When MoSi2-type Au2Al (space group I4/mmm) (+1% biaxial strain in the (110) plane) is calculated with DFT (r2SCAN), the strain normal to the (110) plane is -1.218 %. We ran DFT (r2SCAN) on Ir₅Ni (space group P4/mmm) (+2% biaxial strain in the (110) plane) and found that its strain normal to the (110) plane is -1.585 %. We ran DFT (r2SCAN) on Ga₂AlN₃ (space group I4̄m2) (-2.25% biaxial strain in the (110) plane) and found that its strain normal to the (110) plane is 2.305 %. We ran DFT (r2SCAN) on D022 NbPd₃ (-1.5% biaxial strain in the (110) plane) and found that its strain normal to the (110) plane is 1.326 %.